Calculated properties

Formula, Symmetry, Case, Theory, Calculated band gap by G0W0 to which the spectrum is moved [eV]
trigonal C11H9O10, P-3, "gap: G0W0, wavelength: 589, thickness: 500", G0W0@r2SCAN, 7.59
Ca2(PO4)I, Pbcm, "gap: G0W0, wavelength: 589, thickness: 500", G0W0@r2SCAN, 6.70